According to ωB97M-V/SMD//B3LYP-D4, the third intermediate in the aqueous cleavage of the Ge-O bond of Ge(OH)3-OGe(OH)3 (a cluster model of GeO2) by H3PO4 (1 further explicit water, etchant at 1 mol/L, associative path; at this point: adduct) has a WBI of the Ge–O bond to the leaving group of 0.29, a central Ge atomic charge (IAO) of 1.76 e and an IAO charge on the leaving O of -0.78 e.
At the ωB97M-V/SMD//B3LYP-D4 level, the second intermediate in the aqueous cleavage of the Ge-O bond of Ge(GeH3)3-OH (a cluster model of germanium) by HF2⁻ (3 further explicit waters, etchant at 1 mol/L, associative path; at this point: adduct) shows a WBI of the Ge–O bond to the leaving group of 0.17 and a Wiberg bond order (WBO) of the new germanium–fluorine bond of 0.47.
At the ωB97M-V/SMD//B3LYP-D4 level, the first intermediate in the aqueous cleavage of the Ge-O bond of GeF3-OSi(OH)3 (a cluster model of a silicate of Ge) by acid hydrolysis with H3O⁺ (3 further explicit waters, etchant at 1 mol/L, associative path; at this point: adduct) shows a WBI of the Ge–O bond to the leaving group of 0.73, a central Ge atomic charge (IAO) of 1.93 e and an IAO charge on the leaving O of -0.97 e.
At the ωB97M-V/SMD//B3LYP-D4 level, the second transition state in the aqueous cleavage of the Ge-O bond of Ge(OH)3-OSiH3 (a cluster model of SiGe's oxide) by H3PO4 (4 further explicit waters, etchant at 1 mol/L, associative path; at this point: H transfer) shows a WBI of the Ge–O bond to the leaving group of 0.39, a central Ge atomic charge (IAO) of 1.75 e and an IAO charge on the leaving O of -0.88 e.